compound; symmetry; system; functional; remark; result
Cu₂Al₂Te₃S; C2, No. 5; sulfur vacancy; r2SCAN+rVV10 with HSE06 band edges; -; emission bandwidth at room temperature for hole capture by a center of charge -1 0.22 eV
Li₂MgSi; P4̄3m, No. 215; magnesium vacancy, 3c position, (x, y, z) = (0, 0.5, 0.5), growth chemical potentials minimizing the defect's E_form; r2SCAN with HSE06 band edges; -; ΔHf (EF = E_VBM + Eg/2) -0.37 eV
Li₃AlN₂; Ia3̄, No. 206; magnesium atom occupying an aluminum lattice site; r2SCAN with HSE06 band edges; further charges may be stable; "charge-state transition level (0/-1) referenced to the VBM 0.97 eV; charge-state transition level (0/-1) under the CBM 3.18 eV"
DyCo(CN)6; P63/mmc; (0001) surface, ending in half a plane of Co over 3 C, from the bulk band edges; r2SCAN; 4f levels left out; conduction band minimum below the vacuum level 2.75 eV
ErZnTl (112̄1); P6₃/mmc, No. 194; terminated by a half layer of Er over ZnTl; r2SCAN; -; work function φ 3.88 eV
ZnBeTe₂; Pmn2₁, No. 31; zinc vacancy; HSE06; further charges may be stable; "charge-state transition level (-1/-2) referenced to the VBM 0.55 eV; charge-state transition level (-1/-2) under the CBM 2.08 eV"
monoclinic Ga₂O₃; -; sulfur atom occupying an oxygen lattice site complexed with the gallium self-interstitial; HSE06; "S_O–Ga_i(+7) may not be converged; S_O(+4) may not be converged; the host may rearrange around S_O(+4)"; E_bind (energy released on pairing) for S_O (q = +4) + Gaᵢ (q = +3) -> (S_O-Gaᵢ) (q = +7) -2.48 eV
CaIrIn₂Ga₂ (100); Pmma, No. 51; terminated by a half layer of Ga over In; r2SCAN; -; isotropic part of the surface stress tensor (positive for tension) -0.2 N/m
Er(SeO₃)Cl (001); Pnma, No. 62; terminated by OCl over Se, from the bulk band edges; HSE06; 4f levels left out; conduction band minimum below the vacuum level 2.47 eV
CaLa₂TiO₆ (111); P2₁/c, No. 14; terminated by O over O and 2 O, from the bulk band edges; r2SCAN; -; ionization potential 6.00 eV
ScZrAu₂Ga₂ (0001); P6̄m2, No. 187; terminated by Sc over Au; r2SCAN; -; work function φ 2.57 eV
monoclinic ZrO₂; P2₁/c, No. 14; carbon atom occupying an oxygen lattice site complexed with a germanium atom occupying a zirconium lattice site; r2SCAN; -; "charge-state transition level (+4/+2) referenced to the VBM 1.76 eV; charge-state transition level (+2/-2) referenced to the VBM 2.53 eV"
ZnAlCrS₄ (101); Imma, No. 74; terminated by a half layer of Al over Zn, from the bulk band edges; HSE06; -; ionization potential 5.69 eV
Y₀.₂₃₈Mg₀.₇₆₂NiSb; F4̄3m, No. 216; random-alloy phase; r2SCAN; -; "ΔH_mix 33.4 meV atom⁻¹; symmetric Margules parameter W 0.553 eV per shared site; mass density 6.37 g cm⁻³; deviation from Vegard's law, (V − V_Vegard)/V_Vegard 1.0 %"
Cs3SmP2S8; P21/c; (100) surface, ending in Cs over S; r2SCAN+rVV10; -; perpendicular relaxation of the outermost cesium atoms away from the slab's central plane -0.28 Å
Sb₂(SO₄)₃; P2₁/c, No. 14; oxygen vacancy, 4e site (0.21, 0.06, 0.07); HSE06; -; "charge-state transition level (+2/0) referenced to the VBM 1.98 eV; charge-state transition level (+2/0) under the CBM 3.60 eV"